## CeRuPO (P4/nmm), under 15 GPa pressure
LDA results
remark: doubtful: the average over energy may be far from the value at the Fermi level itself, and can even change the other way
density of states within about 0.2 eV of the Fermi level: 0.918 states/eV per atom
spin polarisation near the Fermi level: 13.52 %

## NbTiReWS8 (Pmm2)
GFN1-xTB (tight binding) results
remark: doubtful: it relaxed to a cell whose proportions differ from the given one's by over 8%
computed band gap: 0.00 eV

## CdHgSe2 (P3m1)
PET-OMat-S (machine-learned potential) results
remark: without LO-TO splitting
top optical phonon: 168 cm⁻¹

## NaSn3 (Pm-3m)
PET-MAD-S 1.6 (machine-learned potential) results
volume: 26.1 Å³ per atom